Simulation summary

Li2CdSiSe4 (001) surface in I-42m, tetragonal by r2SCAN+rVV10 → depth of the conduction band minimum below the vacuum level in semilocal DFT 2.52 eV, semi-local DFT ionization potential (IP) 4.83 eV
YIn(BO3)2 in R-3, rhombohedral by DFT (r2SCAN) → V/N 11.2 Å³/atom
Pt2HfGe in Cmcm, orthorhombic by DFT (r2SCAN) → V/N 16.6 Å³/atom
Ca4Cu3Zn2P5 in P63/mmc, hexagonal by r2SCAN+rVV10 → net magnetization 0.00 μ_B/atom
ZrNbNi6 in P-6m2, hexagonal by DFT (r2SCAN) → minimum site-exchange energy of two unlike atoms -0.09 eV
LiScSb (111) surface in P4/nmm, tetragonal by r2SCAN+rVV10 → vacuum work function 3.77 eV
GdPdCu4 (331) surface in F-43m, cubic by DFT (r2SCAN) → γ_surf 1.63 J m⁻²
HfW15Ru48 in Fmm2, orthorhombic by DFT (r2SCAN) → G-modulus 165 GPa, Young's modulus (Y) 424 GPa
Mo2Al in P-3m1, trigonal by DFT (r2SCAN) → enthalpy of formation -0.19 eV/atom
La17BiSc6O36 in P1, triclinic by hybrid DFT (HSE06) → computed E_gap 5.00 eV
LaMgNi3B in P6/mmm, hexagonal by r2SCAN+rVV10 → enthalpy of formation -0.34 eV/atom
Rb2Zn5As4 in Cmcm by r2SCAN+rVV10 → net magnetization 0.00 μ_B/atom
Al31RhO48 in R3, rhombohedral by DFT (r2SCAN) → K_0 256 GPa
KZnPO4 in Pna21 by hybrid DFT (HSE06) → computed smallest direct gap 6.12 eV
In2AlN3 in Cmc21, orthorhombic by r2SCANh → computed E_gap 2.02 eV
CeRh3 in Pm-3m, cubic by DFT (r2SCAN) → net magnetization 0.00 μ_B/atom
simonite (TlHgAs3S6) by r2SCAN+rVV10 → enthalpy of formation -0.24 eV/atom
Hf2V2C3 in C2/m, interstitial Be by DFT (r2SCAN) → binding energy of an extra beryllium atom to the host lattice -1.46 eV, partial atomic volume of a single added Be atom 7.3 Å^3, Be-induced change in net cell magnetic moment (one atom added) 0.00 Bohr magnetons
ZnSbO3 in R3 by r2SCAN+rVV10 → D_calc 6.67 g cm⁻³, formation energy with respect to competing phases 163 meV per atom, cohesive energy E_c 4.06 eV/atom
La3Zn2Ga9 in Immm, (123) surface by DFT (r2SCAN) → vacuum work function 3.82 eV
Ba8Ta7O24 (0001) surface in P-3m1, trigonal by RPBE → RPBE-calculated carbon adsorption energy ΔE_C* 6.49 eV
pyrochlore La2Hf2O7 in Fd-3m, cubic by DFT (r2SCAN) → computed smallest direct gap 4.84 eV
Zr2MoIn (001) surface in P4/mmm, tetragonal by DFT (r2SCAN) (remark: on the Zr side of (001), next to Zr) → NH3 dissociation barrier relative to the adsorbed molecule at the r2SCAN level 0.72 eV, E_TS for NH3 dissociation in r2SCAN -0.224 eV
Cu2B2TeS3 in C2, monoclinic by DFT (r2SCAN) → V/N 15.8 Å³/atom
KNa2BaFeTi3Si4O18 in P1, triclinic, neutral O vacancy (V(O)) by r2SCAN+U → vacancy-induced change in total magnetic moment 0.00 Bohr magnetons
CaCuIn2 in Cmcm, (010) surface by DFT (r2SCAN) → molecular CO2 adsorption energy (DFT, r2SCAN) -1.49 eV
Ga2BiP in I-42d, tetragonal by r2SCAN+rVV10 → enthalpy of formation -0.20 eV/atom
HfZrAu2Ga2 (11-20) surface in P-6m2, hexagonal by DFT (r2SCAN) → molecular NH3 adsorption energy (DFT, r2SCAN) -1.38 eV
Rb2SiF6 in Fm-3m, cubic by hybrid DFT (HSE06) → computed smallest direct gap 9.81 eV
MgHfN2 in I41/amd, tetragonal by a calculation of effective masses (r2SCAN on HSE06's structure, without spin-orbit coupling) → absolute VBM offset between spin channels 0.00 eV
Ag16Cu8AuP7Se32 in P1 by hybrid DFT (HSE06) → computed E_gap 0.46 eV
perovskite CuSeO3 in Pnma, orthorhombic by DFT (r2SCAN) → K_0 56 GPa